Computed values

According to PET-OMAD-S (machine-learned potential), TiNbMo2 [P2/m, #10] has a lowest zone-centre optic mode frequency (negative when imaginary) of 155.8 cm⁻¹.
When unstrained SiC (3C, F-43m) is measured, the electronic permittivity is 6.52. When unstrained SiC (phase not stated) is measured, the size of the birefringence is 0.043 (visible). When unstrained SiC (β, F-43m) is measured, the refractive index is 2.647 (at 589 nm). At the GGA-PBEsol level, beta-silicon carbide (+4.5% (001) biaxial strain) shows a lowest zone-centre optic mode frequency (negative when imaginary) of 728.5 cm⁻¹, an ε_∞ (isotropic average) of 7.325, a long-wavelength refractive index n_∞ averaged over polarisation directions of 2.706 and a double refraction (n_e − n_o) of -0.059.
At the LDA level, ordered Ga0.2Al0.8P [Imm2, #44] shows a lowest zone-centre optic mode frequency (negative when imaginary) of 90.29 cm⁻¹, an ε_∞ (isotropic average) of 8.753 and a long-wavelength refractive index n_∞ averaged over polarisation directions of 2.958.
At the PET-OMAD-S+D3(BJ) (machine-learned potential) level, BiSbSeTe2 [R3m] shows a lowest zone-centre optic mode frequency (negative when imaginary) of 49.25 cm⁻¹.